r2SCAN run on ZrMn2Pt9 (P4/mmm, no. 123) finished: site-projected magnetic moment of Zr = -0.03 Bohr magnetons, site-projected magnetic moment of Mn = 4.11 Bohr magnetons
r2SCAN run on YSc2 (Cmcm, no. 63) finished: volume magnetization μ0M = 0.28 T, DOS spin polarization at EF = -14 %